DFT-r2SCAN predicts that AgCuSe3 (space group C2/c, monoclinic) has an Ag 4d projected DOS at the Fermi level (states/eV per Ag atom) of 0.14, a Cu 3d projected DOS at the Fermi level (states/eV per Cu atom) of 0.30 and a Se 4p projected DOS at the Fermi level (states/eV per Se atom) of 0.46. DFT-r2SCAN predicts that Hf3PdAl3 (space group Cmcm, orthorhombic) has a Hf 5d projected DOS at the Fermi level (states/eV per Hf atom) of 0.80, a Pd 4d projected DOS at the Fermi level (states/eV per Pd atom) of 0.21 and an Al 3p projected DOS at the Fermi level (states/eV per Al atom) of 0.17.